Simulation summary

Task: estimate the r2SCAN+rVV10 result for C28H30MnN4O8 (P-1).
Answer: mean atomic volume 9.2 Å³ per atom

Q: What does r2SCAN+rVV10 give for PaTl$_2$Sb$_2$Se$_6$ (C2/m)?
A: The mean atomic volume is 31.0 Å³ per atom.

Q: What does r2SCAN+rVV10 give for C$_{14}$H$_{11}$NO$_4$ (C2/c)?
A: The mean atomic volume is 9.3 Å³ per atom.

Task: estimate the r²SCAN result for PdSc$_6$Ge$_2$ (P$\bar{6}$2m).
Answer: mean atomic volume 20.8 Å³ per atom

Task: estimate the r²SCAN result for PtRuNiV (Pmmm).
Answer: mean atomic volume 13.1 Å³ per atom

Q: What does r2SCAN+rVV10 give for GaSbS (Cmc2$_1$)?
A: The mean atomic volume is 25.4 Å³ per atom.

Task: estimate the r2SCAN+rVV10 result for LaCa$_2$SrTe$_4$ (P2/m).
Answer: mean atomic volume 33.4 Å³ per atom

Q: What does r²SCAN give for ZrPO$_4$ (Cm)?
A: The mean atomic volume is 13.8 Å³ per atom.

Task: estimate the r2SCAN+U result for Np$_3$ScK$_2$O$_{12}$ (C2/m).
Answer: mean atomic volume 17.9 Å³ per atom

Q: What does r2SCAN+rVV10 give for Cs2Rb4BiSb (P-6m2)?
A: The mean atomic volume is 51.7 Å³ per atom.

Task: estimate the r²SCAN result for CoHf3Se6 (R-3).
Answer: mean atomic volume 22.1 Å³ per atom

Q: What does r²SCAN give for IrNi$_5$Ti$_2$ (Pbam)?
A: The mean atomic volume is 11.9 Å³ per atom.

Q: What does r2SCAN+rVV10 give for K3BrCl2 (P-3m1)?
A: The mean atomic volume is 31.8 Å³ per atom.

Task: estimate the r²SCAN result for Sn$_5$AuAs$_4$ (I4/mmm).
Answer: mean atomic volume 23.6 Å³ per atom

Q: What does r2SCAN+U+rVV10 give for Ti$_2$FrBr$_7$ (P2$_1$/m)?
A: The mean atomic volume is 31.4 Å³ per atom.

Q: What does r²SCAN give for La12In3Ga (P4/mmm)?
A: The mean atomic volume is 32.1 Å³ per atom.

Q: What does r2SCAN+U+rVV10 give for Na2VBr4 (Cmmm)?
A: The mean atomic volume is 27.4 Å³ per atom.

Task: estimate the r²SCAN result for RhCoFe$_2$P$_2$ (Pmc2$_1$).
Answer: mean atomic volume 11.4 Å³ per atom

Q: What does r²SCAN give for ZrHf$_6$Sc$_2$ (C2/m)?
A: The mean atomic volume is 22.9 Å³ per atom.

Task: estimate the r²SCAN result for NiAuIn2 (Imm2).
Answer: mean atomic volume 18.7 Å³ per atom

Q: What does r²SCAN give for Zr3NiIr2Zn2Ga (Amm2)?
A: The mean atomic volume is 16.5 Å³ per atom.

Q: What does r²SCAN give for Pb$_2$OSe (Pnma)?
A: The mean atomic volume is 25.4 Å³ per atom.

Q: What does r²SCAN give for La$_8$N$_5$ (C2/m)?
A: The mean atomic volume is 23.0 Å³ per atom.

Q: What does r²SCAN give for BaCu2S3 (Immm)?
A: The mean atomic volume is 20.2 Å³ per atom.